{"formula": "MnNa₂As", "sg": "No. 129", "xc": "r2SCAN", "crystallographic density Dx [g/cm^3]": 2.97, "energy above the convex hull of competing phases [meV per atom]": 57, "E_coh [eV atom⁻¹]": 2.54, "N(EF) [per eV per atom]": 0.15}
{"formula": "VKO₃", "sg": "No. 46", "xc": "r2SCAN+rVV10", "crystallographic density Dx [g/cm^3]": 2.91, "E_coh [eV atom⁻¹]": 5.41, "measured": "VKO3 (orthorhombic, Pbcm): density = 2.9 g/cm³ (directly measured)"}
{"formula": "RbI₂Cl", "sg": "No. 123", "xc": "rev-vdW-DF2", "cell volume per atom [Å3/atom]": 46.1}
{"formula": "KOsCl6", "sg": "C2/m", "xc": "r2SCAN+rVV10", "crystallographic density Dx [g/cm^3]": 3.34, "energy above the convex hull of competing phases [meV per atom]": 6, "E_coh [eV atom⁻¹]": 3.30}